* RbTlIn2Cl4 (rubidium thallium indium chloride) [P2/m]: DFT-LDA mean electronic relative permittivity 4.142, long-wavelength refractive index (mean over directions) 2.035, lowest optical phonon at the zone centre (negative if imaginary) -37.22 cm⁻¹
* TlCd2BO3BrCl [R3]: HSE06 hybrid DFT lowest optical phonon at the zone centre (negative if imaginary) 18.85 cm⁻¹
* RbAgCdTe2 [I-4m2]: mBEEF volume 33.3 Å³ per atom
* 1T-HfS2 [P-3m1], +0.75% biaxial strain in the (0001) plane: PET-MAD-S 1.6+D3(BJ) (machine-learned potential) volume 22.6 Å³ per atom
* intermetallic LaLu2Cu [P4mm]: DFT (PBEsol) density of states within about 0.4 eV of the Fermi level 1.261 states/eV per atom
* SnSi2 (tin silicide) [I-4m2]: DFT-LDA computed band gap 0.19 eV
* Zn2PCl2 [C2/m]: MACE-MPA-0 (machine-learned potential) volume 21.5 Å³ per atom
* InBPAs [Pmm2]: HSE06 hybrid DFT volume 19.5 Å³ per atom
* wurtzite cadmium selenide, uniaxial strain ε = -1.5% along [11-20]: r2SCAN meta-GGA energy relative to the unstrained cell 0.957 meV/atom, uniaxial stress, positive in tension -0.645 GPa
* CdMgAsO4F [C2/c]: r2SCAN meta-GGA (remark: without LO-TO splitting) highest zone-center phonon frequency 862 cm⁻¹
* BaCuAlSi2 (barium copper aluminum silicide) [I-4m2]: MACE-MPA-0 (machine-learned potential) shear modulus (Hill average) 40.56 GPa, Young's modulus (Hill average) 99.25 GPa, elastic constant C11 113.0 GPa, elastic constant C12 30.52 GPa, elastic constant C13 43.75 GPa, elastic constant C33 79.48 GPa
* RuPtO4 (ruthenium platinum oxide) [Cmmm]: r2SCAN meta-GGA lattice constant a 6.384 Å, lattice constant b 6.391 Å, lattice constant c 3.133 Å, density 9.355 g/cm³, mean distance to the nearest neighbour 1.962 Å, mean distance from Ru to its 6 nearest neighbours 1.967 Å
* intermetallic MnPt5 [Cmmm], biaxially strained by -1% in the (010) plane: r2SCAN meta-GGA lattice constant a 3.864 Å, lattice constant b 11.99 Å, lattice constant c 3.878 Å, density 19.04 g/cm³, mean distance to the nearest neighbour 2.732 Å, shortest distance from Mn to its first shell of neighbours 2.728 Å
* intermetallic Mg3Cu2In [P4/mmm], biaxially strained by -1.5% in the (001) plane: DFT (PBEsol) (remark: doubtful: the k-mesh, or the interpolation on it, may be too coarse; without LO-TO splitting) highest zone-center phonon frequency 265 cm⁻¹
* Au3Sn6BiSb2 [C2/m]: HISS computed band gap 0.00 eV
* MgCN2 (magnesium cyanamide) [R-3m], +1% uniaxial deformation along [0001], cell otherwise fixed: r2SCAN meta-GGA energy relative to the unstrained cell 1.281 meV/atom, uniaxial stress, positive in tension 4.058 GPa